formula; symmetry; case; theory; maximum site-projected spin moment [Bohr magnetons]
Sc2Se2Te; R3m; neutral Se vacancy (3-fold site), under -1% of biaxial strain in the (0001) plane, 35-atom cell; PBEsol0; 0.000